Relaxed structures from a DFT study of ZrCl4 adsorbed on bare Ag(111)

They can include metastable forms and reference structures, such as a clean host or a free molecule. Learned potentials proposed many of the starting structures, and made any amorphous part.

A slab (Ag64Cl4Zr), relaxed in r2SCAN+rVV10 with the first 32 atoms held:
69
Lattice="11.5303 0 0 -5.7651 9.9855 0 0 0 28" pbc="T T F"
Ag 0 1.664 5
Ag 2.883 1.664 5
Ag 5.765 1.664 5
Ag 8.648 1.664 5
Ag -1.441 4.161 5
Ag 1.441 4.161 5
Ag 4.324 4.161 5
Ag 7.206 4.161 5
Ag -2.883 6.657 5
Ag 0 6.657 5
Ag 2.883 6.657 5
Ag 5.765 6.657 5
Ag -4.324 9.153 5
Ag -1.441 9.153 5
Ag 1.441 9.153 5
Ag 4.324 9.153 5
Ag 1.441 0.832 7.354
Ag 4.324 0.832 7.354
Ag 7.206 0.832 7.354
Ag 10.089 0.832 7.354
Ag 0 3.329 7.354
Ag 2.883 3.329 7.354
Ag 5.765 3.329 7.354
Ag 8.648 3.329 7.354
Ag -1.441 5.825 7.354
Ag 1.441 5.825 7.354
Ag 4.324 5.825 7.354
Ag 7.206 5.825 7.354
Ag -2.883 8.321 7.354
Ag 0 8.321 7.354
Ag 2.883 8.321 7.354
Ag 5.765 8.321 7.354
Ag 2.864 0.012 9.703
Ag 5.727 0.023 9.679
Ag 8.639 0.027 9.66
Ag 11.499 0.017 9.695
Ag 1.417 2.516 9.677
Ag 4.308 2.511 9.706
Ag 7.181 2.505 9.715
Ag 10.058 2.511 9.697
Ag -0.027 5.011 9.695
Ag 2.858 5.009 9.696
Ag 5.738 5.007 9.689
Ag 8.623 5.006 9.683
Ag -1.461 7.506 9.704
Ag 1.413 7.48 9.656
Ag 4.291 7.508 9.701
Ag 7.181 7.504 9.686
Ag 1.429 9.135 11.891
Ag -0.012 1.696 12.012
Ag 2.841 1.696 12.029
Ag 8.624 1.699 12.038
Ag -1.471 4.188 12.023
Ag 1.416 4.179 12.039
Ag 4.291 4.19 12.029
Ag 7.17 4.194 12.029
Ag -2.928 6.662 12.014
Ag -0.021 6.653 12.048
Ag 5.732 6.674 12.038
Ag -4.363 9.17 12.019
Ag -1.486 9.187 12.04
Ag 4.304 9.155 12.046
Ag 5.734 1.683 12.078
Ag 2.847 6.677 12.062
Cl 9.089 0.789 14.564
Cl -0.967 8.278 14.569
Zr 1.168 9.54 14.628
Cl 5.753 1.589 15.044
Cl 2.108 7.935 16.058

A slab (Ag64Cl4Zr), relaxed in r2SCAN+rVV10 with the first 32 atoms held:
69
Lattice="11.5303 0 0 -5.7651 9.9855 0 0 0 28" pbc="T T F"
Ag 0 1.664 5
Ag 2.883 1.664 5
Ag 5.765 1.664 5
Ag 8.648 1.664 5
Ag -1.441 4.161 5
Ag 1.441 4.161 5
Ag 4.324 4.161 5
Ag 7.206 4.161 5
Ag -2.883 6.657 5
Ag 0 6.657 5
Ag 2.883 6.657 5
Ag 5.765 6.657 5
Ag -4.324 9.153 5
Ag -1.441 9.153 5
Ag 1.441 9.153 5
Ag 4.324 9.153 5
Ag 1.441 0.832 7.354
Ag 4.324 0.832 7.354
Ag 7.206 0.832 7.354
Ag 10.089 0.832 7.354
Ag 0 3.329 7.354
Ag 2.883 3.329 7.354
Ag 5.765 3.329 7.354
Ag 8.648 3.329 7.354
Ag -1.441 5.825 7.354
Ag 1.441 5.825 7.354
Ag 4.324 5.825 7.354
Ag 7.206 5.825 7.354
Ag -2.883 8.321 7.354
Ag 0 8.321 7.354
Ag 2.883 8.321 7.354
Ag 5.765 8.321 7.354
Ag 2.858 0.004 9.703
Ag 5.735 0.017 9.695
Ag 8.616 0.016 9.68
Ag 11.508 0.009 9.697
Ag 1.417 2.509 9.688
Ag 4.3 2.509 9.687
Ag 7.174 2.517 9.705
Ag 10.062 2.518 9.704
Ag -0.034 5.012 9.704
Ag 2.859 5.006 9.684
Ag 5.748 5.012 9.715
Ag 8.62 4.987 9.678
Ag -1.444 7.516 9.651
Ag 1.413 7.503 9.697
Ag 4.304 7.5 9.701
Ag 7.163 7.512 9.658
Ag -2.888 6.706 11.876
Ag -0.025 1.672 12.023
Ag 2.857 1.675 12.037
Ag 5.725 1.671 12.03
Ag 8.609 1.665 12.028
Ag -1.475 4.156 12.044
Ag 1.429 4.167 12.014
Ag 4.284 4.163 12.025
Ag -0.022 6.695 12.048
Ag 2.843 6.669 12.021
Ag 5.723 6.669 12.044
Ag 1.405 9.173 12.038
Ag 4.275 9.183 12.016
Ag 7.175 4.172 12.084
Ag -4.345 9.184 12.05
Ag -1.473 9.165 12.073
Cl -0.988 5.032 14.589
Zr -3.133 6.286 14.593
Cl 6.231 7.502 14.596
Cl 7.218 4.224 14.967
Cl -2.174 7.955 15.94

A slab (Ag64Cl4Zr), relaxed in r2SCAN+rVV10 with the first 32 atoms held:
69
Lattice="11.5303 0 0 -5.7651 9.9855 0 0 0 28" pbc="T T F"
Ag 0 1.664 5
Ag 2.883 1.664 5
Ag 5.765 1.664 5
Ag 8.648 1.664 5
Ag -1.441 4.161 5
Ag 1.441 4.161 5
Ag 4.324 4.161 5
Ag 7.206 4.161 5
Ag -2.883 6.657 5
Ag 0 6.657 5
Ag 2.883 6.657 5
Ag 5.765 6.657 5
Ag -4.324 9.153 5
Ag -1.441 9.153 5
Ag 1.441 9.153 5
Ag 4.324 9.153 5
Ag 1.441 0.832 7.354
Ag 4.324 0.832 7.354
Ag 7.206 0.832 7.354
Ag 10.089 0.832 7.354
Ag 0 3.329 7.354
Ag 2.883 3.329 7.354
Ag 5.765 3.329 7.354
Ag 8.648 3.329 7.354
Ag -1.441 5.825 7.354
Ag 1.441 5.825 7.354
Ag 4.324 5.825 7.354
Ag 7.206 5.825 7.354
Ag -2.883 8.321 7.354
Ag 0 8.321 7.354
Ag 2.883 8.321 7.354
Ag 5.765 8.321 7.354
Ag 2.857 0.015 9.688
Ag 5.741 0.012 9.69
Ag 8.629 0.011 9.685
Ag 11.507 0.02 9.693
Ag 1.413 2.503 9.685
Ag 4.3 2.51 9.689
Ag 7.184 2.511 9.69
Ag 10.067 2.513 9.702
Ag -0.024 5.007 9.671
Ag 2.863 5.014 9.686
Ag 5.74 5.008 9.689
Ag 8.626 5.002 9.7
Ag -1.46 7.504 9.7
Ag 1.416 7.5 9.702
Ag 4.295 7.5 9.693
Ag 7.188 7.5 9.689
Ag -0.005 1.651 12.04
Ag 2.863 1.682 12.036
Ag 5.731 1.684 12.041
Ag 8.601 1.671 12.01
Ag -1.465 4.21 12.038
Ag 1.413 4.177 11.99
Ag 4.298 4.169 12.036
Ag 7.174 4.177 12.022
Ag -0.054 6.653 12.039
Ag 2.891 6.668 12.041
Ag 5.749 6.67 12.033
Ag -4.343 9.161 12.033
Ag -1.471 9.174 12.022
Ag 1.412 9.19 12.009
Ag 4.299 9.168 12.017
Ag -2.92 6.679 12.063
Cl -1.01 2.728 14.493
Cl 1.454 7.002 14.493
Zr 0.258 4.844 14.727
Cl 2.006 3.836 15.903
Cl -1.507 5.862 15.88

A slab (Ag64Cl4Zr), relaxed in r2SCAN+rVV10 with the first 32 atoms held:
69
Lattice="11.5303 0 0 -5.7651 9.9855 0 0 0 28" pbc="T T F"
Ag 0 1.664 5
Ag 2.883 1.664 5
Ag 5.765 1.664 5
Ag 8.648 1.664 5
Ag -1.441 4.161 5
Ag 1.441 4.161 5
Ag 4.324 4.161 5
Ag 7.206 4.161 5
Ag -2.883 6.657 5
Ag 0 6.657 5
Ag 2.883 6.657 5
Ag 5.765 6.657 5
Ag -4.324 9.153 5
Ag -1.441 9.153 5
Ag 1.441 9.153 5
Ag 4.324 9.153 5
Ag 1.441 0.832 7.354
Ag 4.324 0.832 7.354
Ag 7.206 0.832 7.354
Ag 10.089 0.832 7.354
Ag 0 3.329 7.354
Ag 2.883 3.329 7.354
Ag 5.765 3.329 7.354
Ag 8.648 3.329 7.354
Ag -1.441 5.825 7.354
Ag 1.441 5.825 7.354
Ag 4.324 5.825 7.354
Ag 7.206 5.825 7.354
Ag -2.883 8.321 7.354
Ag 0 8.321 7.354
Ag 2.883 8.321 7.354
Ag 5.765 8.321 7.354
Ag 2.866 0.01 9.696
Ag 5.739 0.016 9.699
Ag 8.612 0.012 9.699
Ag 11.503 0.018 9.678
Ag 1.412 2.511 9.678
Ag 4.296 2.512 9.684
Ag 7.182 2.512 9.685
Ag 10.065 2.511 9.678
Ag -0.028 5.017 9.699
Ag 2.855 5.006 9.684
Ag 5.739 5.008 9.689
Ag 8.622 5.007 9.685
Ag -1.468 7.504 9.699
Ag 1.415 7.504 9.696
Ag 4.299 7.506 9.684
Ag 7.179 7.505 9.684
Ag -0.032 1.683 12.024
Ag 2.848 1.692 12.012
Ag 5.732 1.699 12.012
Ag 8.62 1.695 12.014
Ag -1.481 4.17 12.014
Ag 1.418 4.168 12.01
Ag 4.296 4.18 12.032
Ag 7.174 4.179 12.037
Ag -2.929 6.669 12.013
Ag 2.866 6.667 12.012
Ag 5.734 6.672 12.032
Ag -4.365 9.169 12.012
Ag 4.306 9.17 12.011
Ag -0.028 6.693 12.058
Ag -1.465 9.167 12.064
Ag 1.396 9.16 12.058
Cl -0.02 5.922 14.828
Cl 2.065 9.536 14.829
Cl -1.994 9.47 14.9
Zr 0.05 8.29 15.06
Cl 0.137 8.239 17.393

A slab (Ag64Cl4Zr), relaxed in rev-vdW-DF2 with the first 32 atoms held:
69
Lattice="11.6167 0 0 -5.8084 10.0604 0 0 0 28.21" pbc="T T F"
Ag 0 1.676 5.037
Ag 2.905 1.676 5.037
Ag 5.808 1.676 5.037
Ag 8.713 1.676 5.037
Ag -1.452 4.192 5.037
Ag 1.452 4.192 5.037
Ag 4.356 4.192 5.037
Ag 7.26 4.192 5.037
Ag -2.905 6.707 5.037
Ag 0 6.707 5.037
Ag 2.905 6.707 5.037
Ag 5.808 6.707 5.037
Ag -4.356 9.222 5.037
Ag -1.452 9.222 5.037
Ag 1.452 9.222 5.037
Ag 4.356 9.222 5.037
Ag 1.452 0.838 7.409
Ag 4.356 0.838 7.409
Ag 7.26 0.838 7.409
Ag 10.165 0.838 7.409
Ag 0 3.354 7.409
Ag 2.905 3.354 7.409
Ag 5.808 3.354 7.409
Ag 8.713 3.354 7.409
Ag -1.452 5.869 7.409
Ag 1.452 5.869 7.409
Ag 4.356 5.869 7.409
Ag 7.26 5.869 7.409
Ag -2.905 8.383 7.409
Ag 0 8.383 7.409
Ag 2.905 8.383 7.409
Ag 5.808 8.383 7.409
Ag 8.697 0.021 9.744
Ag 1.43 2.534 9.749
Ag 1.426 7.549 9.743
Ag 2.888 0.012 9.774
Ag 5.778 0.018 9.758
Ag 11.587 0.017 9.762
Ag 4.339 2.53 9.772
Ag 7.238 2.526 9.78
Ag 10.133 2.527 9.769
Ag -0.025 5.047 9.763
Ag 2.879 5.047 9.766
Ag 5.783 5.044 9.761
Ag 8.69 5.043 9.755
Ag -1.472 7.562 9.773
Ag 4.327 7.56 9.767
Ag 7.236 7.56 9.758
Ag 1.434 9.215 12.05
Ag -0.012 1.704 12.099
Ag 2.867 1.708 12.119
Ag 8.687 1.71 12.127
Ag -1.479 4.219 12.115
Ag 1.429 4.209 12.13
Ag 4.326 4.219 12.119
Ag 7.226 4.224 12.12
Ag -2.945 6.712 12.101
Ag -0.016 6.703 12.126
Ag 2.871 6.728 12.144
Ag 5.778 6.723 12.13
Ag -4.391 9.238 12.11
Ag 4.34 9.222 12.121
Ag -1.49 9.257 12.129
Ag 5.779 1.695 12.156
Cl 9.059 0.847 14.687
Cl -1.015 8.424 14.691
Zr 1.062 9.759 14.841
Cl 5.709 1.701 15.313
Cl 1.906 8.32 16.488

A slab (Ag64Cl4Zr), relaxed in vdW-DF2 with the first 32 atoms held:
69
Lattice="12.2405 0 0 -6.1203 10.6006 0 0 0 29.7248" pbc="T T F"
Ag 0 1.767 5.308
Ag 3.061 1.767 5.308
Ag 6.12 1.767 5.308
Ag 9.181 1.767 5.308
Ag -1.53 4.417 5.308
Ag 1.53 4.417 5.308
Ag 4.59 4.417 5.308
Ag 7.65 4.417 5.308
Ag -3.061 7.067 5.308
Ag 0 7.067 5.308
Ag 3.061 7.067 5.308
Ag 6.12 7.067 5.308
Ag -4.59 9.717 5.308
Ag -1.53 9.717 5.308
Ag 1.53 9.717 5.308
Ag 4.59 9.717 5.308
Ag 1.53 0.883 7.807
Ag 4.59 0.883 7.807
Ag 7.65 0.883 7.807
Ag 10.71 0.883 7.807
Ag 0 3.534 7.807
Ag 3.061 3.534 7.807
Ag 6.12 3.534 7.807
Ag 9.181 3.534 7.807
Ag -1.53 6.184 7.807
Ag 1.53 6.184 7.807
Ag 4.59 6.184 7.807
Ag 7.65 6.184 7.807
Ag -3.061 8.834 7.807
Ag 0 8.834 7.807
Ag 3.061 8.834 7.807
Ag 6.12 8.834 7.807
Ag 3.048 0.007 10.287
Ag 6.114 0.008 10.285
Ag 9.175 0.007 10.291
Ag 12.233 0.007 10.29
Ag 1.52 2.658 10.292
Ag 4.58 2.658 10.291
Ag 7.645 2.66 10.289
Ag 10.704 2.656 10.291
Ag -0.008 5.304 10.292
Ag 3.051 5.306 10.291
Ag 6.112 5.307 10.294
Ag 9.172 5.305 10.293
Ag -1.54 7.951 10.286
Ag 1.524 7.955 10.29
Ag 4.583 7.955 10.292
Ag 7.64 7.957 10.292
Ag -0.005 1.772 12.806
Ag 3.049 1.773 12.796
Ag 6.118 1.777 12.786
Ag 9.179 1.776 12.798
Ag -1.535 4.423 12.804
Ag 1.526 4.422 12.807
Ag 4.584 4.423 12.804
Ag 7.645 4.422 12.808
Ag -3.07 7.07 12.796
Ag -0.001 7.067 12.793
Ag 3.057 7.071 12.803
Ag 6.115 7.072 12.807
Ag -4.594 9.722 12.804
Ag -1.535 9.723 12.771
Ag 1.524 9.722 12.785
Ag 4.591 9.723 12.796
Cl 2.027 9.973 16.293
Cl 4.72 1.183 16.36
Cl -1.248 7.901 16.363
Zr -0.195 9.887 17.114
Cl -0.146 9.895 19.476
